{"formula": "cubic Ti2C", "xc": "Meep, on r²SCAN+rVV10", "wire-grid extinction ratio at 365 nm [dB]": 26.7, "wire-grid transmittance at 365 nm [%]": 66}
{"formula": "NdTaO4", "sg": "P2/c", "xc": "Meep, on r²SCAN with the gap of HSE06", "wire-grid extinction ratio at 365 nm [dB]": 0.0, "wire-grid transmittance at 365 nm [%]": 96}
{"formula": "Ho3AsS2", "sg": "Immm", "xc": "Meep, on r²SCAN", "wire-grid extinction ratio at 365 nm [dB]": 10.7, "wire-grid transmittance at 365 nm [%]": 75}
{"formula": "AlPd6Y12", "sg": "Im-3", "xc": "Meep, on r²SCAN", "wire-grid extinction ratio at 365 nm [dB]": 18.2, "wire-grid transmittance at 365 nm [%]": 62}
{"formula": "Sc3Se3S", "sg": "Cm", "xc": "Meep, on r²SCAN", "wire-grid extinction ratio at 365 nm [dB]": 18.6, "wire-grid transmittance at 365 nm [%]": 70}
{"formula": "VNdO3", "sg": "P21/m", "xc": "Meep, on r²SCAN+U with the gap of HSE06", "wire-grid extinction ratio at 365 nm [dB]": 5.5, "wire-grid transmittance at 365 nm [%]": 77}
{"formula": "fcc Ir", "sg": "Fm-3m", "xc": "Meep, on r²SCAN", "wire-grid extinction ratio at 365 nm [dB]": 32.9, "wire-grid transmittance at 365 nm [%]": 75}
{"formula": "ZrHfCN", "sg": "R3m", "xc": "Meep, on r²SCAN", "wire-grid extinction ratio at 365 nm [dB]": 16.0, "wire-grid transmittance at 365 nm [%]": 71}